First-principles data

(110) tetragonal ordered Hf0.5Zr0.5O2 surface (I4_1/a), 7.1 Å slab by PBE → EA 2.5 eV
(11-20) trigonal GaAl2Sb3 surface (P3m1), 4.3 Å slab by PBEsol → valence band maximum below the vacuum level 5.0 eV
(110) germanium-I surface, 4.0 Å film with H-terminated surfaces by BLYP → EA 2.9 eV
Hf2ZrTiO8 (P-42m), Y substituting for Hf, 1 in 4 by PBEsol → total spin magnetic moment of the cell 0.999 μ_B, maximum site-projected spin moment 0.082 μ_B
hexagonal sodium antimonide (P6_3/mmc), neutral O in an interstitial position (O_i), supercell of 24 atoms, under sodium-rich conditions by r2SCAN → E_f -2.2 eV
CuGaAl (F-43m), (110) surface, 10.1 Å film by LDA (remark: doubtful: it includes the strain energy of another functional's geometry) → surface energy 1.3 J/m^2
(100) monoclinic indium oxide surface (C2/m), 5.8 Å slab by SevenNet-0 (machine-learned potential) → surface energy 0.6 J/m^2
(10-10) trigonal CoNi2Si6 surface (P-3m1), 6.6 Å slab by PBE → work function Φ 4.8 eV
(110) cubic niobium carbide surface (F-43m), 13.7 Å slab by revPBE → work function Φ 3.8 eV; vs lab value: NbC (Fm-3m): work function 3.8 eV
Ti (P6/mmm), (0001) surface, 10.4 Å film by PBEsol (remark: doubtful: it includes the strain energy of another functional's geometry) → surface energy 2.6 J/m^2; vs lab value: Ti (phase not stated): mean surface energy 1.7 J/m² (high temperature, printed temperature unit doubtful)
(11-20) rhombohedral RbGdS2 surface (R-3m), 6.1 Å slab by PBEsol → EA 2.8 eV
VCoSi (F-43m), As substituting for Si, 1 in 8 by PBE → calculated widest band gap in the vicinity of the Fermi level 0.639 eV, calculated E_LUMO − E_HOMO 0.000 eV
(100) tetragonal Sr4Bi2O surface (I4/mmm), 7.6 Å slab by MACE-MPA-0+D3(BJ) (machine-learned potential) → surface energy 0.8 J/m^2
(110) tetragonal ordered Sc0.5Ga0.25Al0.25N surface (P4/mmm), 4.3 Å slab by PBE → EA 3.2 eV
calcium bromide, thin film exposing the (001) face, thickness: approx. 11 Å by PBE → valence band maximum below the vacuum level 6.4 eV
(110) zinc-blende cadmium selenide surface (F-43m), 4.3 Å slab by PBEsol (remark: doubtful: it includes the strain energy of another functional's geometry) → surface energy 0.3 J/m^2